DFT results

InSb (F-43m) with Si replacing 3.12% of the In atoms (4.5×10²⁰ cm⁻³), periodically repeated neutral impurity, at the pure host's r2SCAN+rVV10 lattice constants, SOC not included
functional: LAK on r²SCAN geometries
remark: not checked against measurements
ΔEV on doping (host-core aligned): -0.046 eV
valence-band-edge spectral weight after doping: 98 %
Si-projected weight of the valence-band edge: 0.2 %
change in CBM energy due to doping, with the host atom cores as reference: -0.170 eV
Bloch spectral weight of the CB edge: 87 %
proportion of the CBM wavefunction residing on Si: 3.6 %

monoclinic hafnium oxide, (W_Hf + Va_Hf) complex, charge -3, spin 1/2, about C1 symmetry, nucleus: Hf with 7 O at 2.04 to 2.23 Å, 3.44 Å from the atom with the most spin
functional: HSE06
remark: hardly checked against measurements for such a metal; the isotropic part lacks core polarization
isotropic hyperfine coupling constant of ¹⁷⁷Hf: 13.5 MHz
axial part (A∥ − A_iso)/2 of the ¹⁷⁷Hf hyperfine tensor: 0.41 MHz

N vacancy close to the GaN(1-100)/SiO2 interface, 0.5 Å into the GaN from interface 1, total charge +1, reaction: the N vacancy + H2 → 2 H on its cations
functional: HISS + transition-state theory with a kT/h prefactor
remark: one path at one site in one model; may include a change elsewhere in the stack; only one step of a longer route, starting from an intermediate; not checked against measurements
log10 of the ZPE-corrected forward rate constant in s⁻¹ at 125 °C: 8.6
log10 of the ZPE-corrected forward rate constant in s⁻¹ at 400 °C: 10.6
base-10 logarithm of the reverse rate constant (s⁻¹) including zero-point energy at 125 °C: -8.5
base-10 logarithm of the reverse rate constant (s⁻¹) including zero-point energy at 400 °C: 0.5

orthorhombic (oIII, Pca2_1) Hf0.5Zr0.5O2 with 3.12% of its oxygen sites left vacant without charge compensation, (111) film, 0% biaxial strain, Hf16Zr16O62 SQS cell, homogeneous polarization switching via the tetragonal phase
functional: r2SCAN
remark: the same calculation in r2SCAN+rVV10 missed its lab check; real films switch at far lower fields
theoretical intrinsic coercivity from the steepest slope of the polarization-reversal path, forward: 14.5 MV/cm
intrinsic Ec from the steepest slope of the path (backward): 14.6 MV/cm